Calculated properties

[sX-LDA] (010) Al2O3 surface (#15), 11.5 Å thick film: E_vac − E_VBM = 8.5 eV
[HSE06 hybrid DFT] Hf3ZrCN2 (R3m), Cl substituting for N (next to 6 Hf), 1 in 8: density of states N(E) averaged over approximately EF ± 0.4 eV = 0.337 states/eV per atom
[PET-OMat-S (machine-learned potential)] DyIr2Si2 (#139): atomic volume = 17 Å³ per atom
[r2SCAN meta-GGA] Sc4Pt2AgZn (#166): density of states N(E) averaged over approximately EF ± 0.2 eV = 0.571 states/eV per atom
[HSEsol] (10-10) Hf2AlN MAX phase surface (#194), 13.7 Å thick film: calculated energy gap = 0.0 eV
[r2SCAN meta-GGA] Cs2ScCl5 (#123), substitutional Zr on the Sc site (Zr_Sc), 1 out of 4: ΔE_sub = 2.0 eV
[r2SCAN meta-GGA] TiGaF6 (#148), neutral Ti-site vacancy (V_Ti), 32-atom host supercell: average outward breathing displacement of the defect's nearest neighbours = 0.292 Å, displacement d_max of the most displaced host atom = 0.311 Å
[DFT (PBEsol)] Ni3Ag3Al2 (#25): density of states N(E) averaged over approximately EF ± 0.4 eV = 0.579 states/eV per atom
[HSE06 hybrid DFT] PbCO2Cl (C2/m), B substituting for C, 1 in 8: calculated largest energy gap near the Fermi level = 2.271 eV, calculated HOMO-LUMO gap = 2.271 eV, total magnetic moment per cell = 1 μ_B, largest local spin magnetic moment μ_spin = 0.114 μ_B
[HSE03] NbRu3 (I4/mmm): calculated energy gap = 0.0 eV [lab value: NbRu3 (phase not stated): band gap 0 eV (a metal, no gap)]
[r2SCAN meta-GGA] Sr3RhIn3Sn2 (P-62m), (10-10) surface, 20.0 Å film: work function φ = 3.1 eV
[PET-OMat-S (machine-learned potential)] Ti6CSb2 (#189), neutral Sb interstitial (Sb_i), 27-atom supercell, referenced to the pure elements: ΔEf = 0.9 eV